First-principles data

Compound	Symmetry	System	Method	Remark	Result
Co1 Si1	P2₁3	unsupported 1.1-nm-thick nanosheet with (100) faces, made, projected on atom-centered spheres, at 300 K, transport along the better-conducting in-plane <100> axis, 20 atomic layers thick, two Co/Si surfaces each cut 0.87 Å above the adjacent Co/Si layer	DFT (r2SCAN)	magnetic here, unlike the bulk, perhaps spuriously; functionals differ widely on its moments	fraction of the ballistic conductance carried by layer 13 from the top (Co) 8.3 %; fraction of the ballistic conductance carried by layer 14 from the top (Si) 0.6 %; fraction of the ballistic conductance carried by layer 15 from the top (Si) 0.6 %; fraction of the ballistic conductance carried by layer 16 from the top (Co) 8.0 %; fraction of the ballistic conductance carried by layer 17 from the top (Co) 15.4 %; fraction of the ballistic conductance carried by layer 18 from the top (Si) 1.8 %
Al1 Ni1	Pm3̄m	unsupported 0.74-nm-thick nanosheet with (111) faces, made, 9 atomic planes, Al termination on each side, ordered F adsorption on the top surface at 7.1 atoms nm⁻², [101̄] transport at 300 K, from projections onto atom-centered spheres	DFT (r2SCAN)	-	fraction of the ballistic conductance carried by layer 6 from the top (Ni) 25.9 %; fraction of the ballistic conductance carried by layer 7 from the top (Al) 2.6 %; fraction of the ballistic conductance carried by layer 8 from the top (Ni) 19.2 %; fraction of the ballistic conductance carried by layer 9 from the top (Al) 3.9 %